First-principles data

crystal; symmetry; system; experimental value; theory; result
wurtsalt ZnZrN2; P3m1; -; -; r²SCANh; static dielectric constant 34
Nb-Au-Al compound Nb₂AuAl₃; P6₃/mmc; (10-13) face; -; r²SCAN+rVV10; surface energy 2.4 J/m²
La₂SiP; Cmcm; -; -; LDA; bulk modulus 77 GPa
HgGa4As4S; Cm; -; -; HSE06; volume 23 Å³ per atom
h-YInO₃; -; -; -; phonons at Γ and the response to a field (r²SCAN); "static permittivity, as AMSET was given it 12.6; polar phonon's effective energy 66 meV"
La-Ni-Al compound LaNi₂Al₃; Cmcm; -; -; r²SCAN; "shear modulus 62 GPa; Young's modulus 155 GPa"
ordered Cd₀.₂₅Zn₀.₇₅Te; P-43m; -; -; r²SCAN; formation energy -0.6 eV per atom
MnGeO3; C2/c; (110) surface; -; r²SCAN+U; surface energy 0.8 J/m²
potassium aluminum antimonide (KAlSb₄); Pnma; -; -; r²SCAN; "density 4.53 g/cm³; energy above competing phases -32 meV/atom; cohesive energy 2.76 eV/atom"
Mg3HfIr4; P4/mmm; -; -; r²SCAN; phonon-limited resistivity at 300 K along the best direction in r2SCAN 3.98 μΩ cm
(0001)-oriented 3R-MoS₂ surface; R3m; -; -; r²SCAN+rVV10; surface energy 0.2 J/m²
orthorhombic BaI2; Pnma; -; density 5.15 g/cm³ (C23); optB86b-vdW; "density 5.25 g/cm³; energy above competing phases -277 meV/atom"
Zn₃Te₂Se; Imm2; temperature: 900, bands: hse06, carriers: holes, doping: 19; -; r²SCAN's bands fitted to HSE06's (with spin-orbit coupling); band gap of the bands used, in HSE06 with spin-orbit coupling 1.91 eV
mercury zinc sulfide (Hg₂ZnS₃); Cc; temperature: 300; -; r²SCAN; lattice thermal conductivity along c at 300 K by the Boltzmann equation in r2SCAN 0.75 W/(m K)
calcium scandium oxide (CaSc₂O₄); Pnma; -; -; Boltzmann equation in r²SCAN; "share of the lattice thermal conductivity that is tunnelling between modes at 300 K by the Boltzmann equation in r2SCAN 9.73 %; ratio of the best direction's lattice thermal conductivity to the worst's at 300 K by the Boltzmann equation in r2SCAN 2.41; lattice thermal conductivity in its worst direction at 300 K by the Boltzmann equation in r2SCAN 4.74 W/(m K); mean width of the phonons, as a share of their frequency, in r2SCAN at 300 K 1.8 %; mean lattice thermal conductivity at 300 K by the Boltzmann equation in r2SCAN 7.01 W/(m K)"
X2-Lu₂SiO₅; C2/c; -; thermal conductivity 5.3 W/(m K) (monoclinic C, single crystal); r²SCAN; "lattice thermal conductivity along a at 300 K by the Boltzmann equation in r2SCAN 3.65 W/(m K); lattice thermal conductivity along b at 300 K by the Boltzmann equation in r2SCAN 3.66 W/(m K); lattice thermal conductivity along c at 300 K by the Boltzmann equation in r2SCAN 3.38 W/(m K); free path beyond which half of the heat is carried at 300 K by the Boltzmann equation in r2SCAN 35.6 nm; mean lattice thermal conductivity with one isotope of each element at 300 K by the Boltzmann equation in r2SCAN 3.51 W/(m K); share of the heat-carrying phonons' scattering that is by four-phonon collisions at 300 K by the Boltzmann equation in r2SCAN 7.3 %"
yttrium zirconium oxide (Y₂ZrO₅); C2/c; -; -; HSE06; calculated least direct gap 4.87 eV
LaMnSbO₆; P312; -; -; r²SCAN; "free path beyond which half of the heat is carried at 300 K by the Boltzmann equation in r2SCAN 28.2 nm; share of the heat-carrying phonons' scattering that is by four-phonon collisions at 300 K by the Boltzmann equation in r2SCAN 4.4 %"
magnesium cadmium sulfide (MgCd₂S₃); Cmc2₁; -; -; full matrix elements in PBEsol, on HSE06's bands; hole mobility from full matrix elements 17 cm²/(V s)
Pd13Ge2; P-1; (212) surface; -; r²SCAN+rVV10; surface energy 1.7 J/m²
scandium nickel sulfide (Sc₂NiS); Cmcm; -; -; r²SCAN; magnetic moment 0.0 μB per atom
lithium titanium oxide (Li₂TiO₃); C2/m; (131) face; -; r²SCAN; surface energy 0.9 J/m²
Sc-Hf compound ScHf₃; Cmcm; -; -; r²SCAN; volume 23 Å³ per atom
hafnium aluminum nitride (Hf₃AlN); Cmcm; -; -; r²SCAN, intrinsic part, bands filled at 300 K; "spin Hall conductivity in r2SCAN with the spin along its own flow 165 ħ/e S/cm; spin Hall conductivity in r2SCAN -410 ħ/e S/cm"
zirconium tin nitride (Zr₂SnN); P6₃/mmc; (10-12) face; -; PBEsol; work function 3.6 eV
potassium cadmium bromide (KCd₂Br₅); P2₁/m; -; -; r²SCAN+rVV10; static dielectric constant 9
MgV4O10; Amm2; -; -; HSE06; "calculated least direct gap 1.90 eV; density 3.18 g/cm³; energy above competing phases 39 meV/atom"
VF2; P42/mnm; -; -; r²SCAN; bulk modulus 109 GPa
epsilon-Ti₂N; P4₂/mnm; -; -; phonons alone in r²SCAN, at 300 K; "mean free path of electrons at 300 K in r2SCAN, with any correction for spin-orbit coupling 5.9 nm; phonon-limited resistivity at 300 K in r2SCAN, with any correction for spin-orbit coupling 22.93 μΩ cm"
zirconium niobium nitride (Zr₄NbN₄); I4/m; -; -; r²SCAN; "spread of the superconducting gap over the Fermi surface in r2SCAN, with any correction for spin-orbit coupling 49 %; London penetration depth without defects in r2SCAN, with any correction for spin-orbit coupling 66 nm; coherence length without defects in r2SCAN, with any correction for spin-orbit coupling 225 nm; product of λ and the phonons' mean square energy in r2SCAN, with any correction for spin-orbit coupling 797 meV²; logarithmic mean energy of the phonons that couple in r2SCAN, with any correction for spin-orbit coupling 31.1 meV"
magnesium manganese tin oxide (Mg₂MnSnO₆); R3; -; -; r²SCAN; bulk modulus 169 GPa
Na3Cd5; I-4m2; -; -; r²SCAN+rVV10; volume 22 Å³ per atom